Calculated properties

According to r2SCAN+rVV10, KTl2NbS4 (space group Pmn21) has a calculated least direct gap with spin-orbit coupling of 2.00 eV.
At the r2SCAN+rVV10 level, CsAcHfS4 (space group P21/m) shows a calculated least direct gap with spin-orbit coupling of 3.11 eV.
At the r2SCAN+rVV10 level, SiH4Te (space group Amm2) shows a calculated least direct gap with spin-orbit coupling of 2.68 eV.
According to r2SCAN, BaZn2Sn2O7 (space group I4/mmm) has a calculated least direct gap with spin-orbit coupling of 2.56 eV.